Task: estimate the PET-OMAD-S (machine-learned potential) result for NiIr₄Si₂ (R3̄m, No. 166) ((0001) in-plane biaxial strain of +3%).
Answer: min. optical phonon freq. at Γ (imag. as negative) 89.77 cm-1

Q: What does PET-OMat-S (machine-learned potential) give for ZnCd₄S₂Se₃ (Imm2, No. 44)?
A: The compression modulus is 49 GPa.

Q: What does r2SCAN give for SrSnP2O8 (P-3) (remark: without LO-TO splitting)?
A: The highest-frequency Γ mode without LO–TO splitting is 1179 cm-1.

Task: estimate the PBEsol result for HgLiFrS₂ (I4̄m2, No. 119) (remark: doubtful).
Answer: εs 14

Task: estimate the PET-MAD-S 1.6 (machine-learned potential) result for cesium hexafluoroiodate(V) (R3̄, No. 148) ((101̄0) in-plane biaxial strain of -1%).
Answer: V/N 18 Å3/atom

Q: What does BEEF-vdW give for InZnAg₂ (Cmmm, No. 65)?
A: The compression modulus is 56 GPa.

Q: What does r2SCAN give for Al₃Ni₆Ti₂Ta (Immm, No. 71)?
A: The formation energy is -0.6 eV per atom.

Task: estimate the HISS result for GaMnSi (I4/mmm, No. 139) ((001) in-plane biaxial strain of -2%).
Answer: V/N 12 Å3/atom